{"compound": "amorphous InGaZnO4 (cooled at 270 K/ps)", "system": "Ga atom (neighbours O at 1.82, 1.86, 1.89 and 1.93 Å; nearest metal Zn at 3.27 Å; 2.43 Å from the defect) at interstitial H (charge +1; as a hydroxyl; nearest metals Ga at 2.4 Å, In at 2.6 Å, In at 2.8 Å, Zn at 2.9 Å and Ga at 3.1 Å)", "method": "r2SCAN", "remark": "such values missed their lab check; a learned potential made the glass", "C_Q(⁷¹Ga) [MHz]": 16.5, "asymmetry parameter η of the electric field gradient tensor": 0.15}